## Ti5TaCo6, thin (010)-oriented layer, ~12 Å slab cut parallel to {110} of the cubic parent structure, with Ir occupying the outermost Co sites
BLYP results
net magnetization: 0.20 Bohr magnetons per atom

## HfCrFeAl in F-43m
r2SCAN meta-GGA results
net magnetization: 0.75 Bohr magnetons per atom

## RhCo4(001) in I4/mmm, 8.7 Å slab
DFT-LDA results
net magnetization: 1.43 Bohr magnetons per atom

## FePd2Au(110) in P4/mmm, 3.9 Å slab
r2SCAN meta-GGA results
net magnetization: 1.05 Bohr magnetons per atom

## Hf6MnP2 in P-62m
DFT-LDA results
net magnetization: 0.00 Bohr magnetons per atom

## FeCu4Se2S2 in Fmm2
HSE06 hybrid DFT results
net magnetization: 0.44 Bohr magnetons per atom

## CaIrO3, thin (001)-oriented layer, ~10 Å thick, outermost O replaced by S
r2SCAN meta-GGA results
net magnetization: 0.20 Bohr magnetons per atom

## EuCdSn(10-10) in P63mc, 8.5 Å slab
HISS results
net magnetization: 2.48 Bohr magnetons per atom

## SrMnIrP2(100) in I-4m2, 3.9 Å slab
DFT (PBEsol) results
net magnetization: 0.69 Bohr magnetons per atom

## NiV2O6 in Amm2, (010) surface, 10.7 Å film
r²SCAN+rVV10 results
net magnetization: 0.22 Bohr magnetons per atom

## TbIr2B2 in Fddd
SCAN+rVV10 results
net magnetization: 1.21 Bohr magnetons per atom

## Cu2MnSiS4 in I-42m, (100) surface, 5.3 Å film
HISS results
net magnetization: 0.62 Bohr magnetons per atom

## Cd6MgMnS4Se4 in P2/m
DFT (PBEsol) results
net magnetization: 0.30 Bohr magnetons per atom

## CoPtCu4 in P-3m1
r2SCAN meta-GGA results
net magnetization: 0.30 Bohr magnetons per atom

## B2 NiMn in Pm-3m
BLYP results
net magnetization: 2.16 Bohr magnetons per atom

## BaVF6 in R-3
TASK results
net magnetization: 0.12 Bohr magnetons per atom